First-principles data

Task: estimate the DFT-PBEsol result for Zr2Pd3Ag (P4mm).
Answer: lowest ω_opt(Γ) (< 0 if imaginary) 89.09 1/cm, phonon-limited basal-plane resistivity at 300 K 8.586 μΩ-cm, c-axis electron-phonon resistivity at 300 K 13.44 μΩ-cm, electron-phonon coupling parameter 0.139 and average distance an electron travels between collisions at 300 K 20.33 nm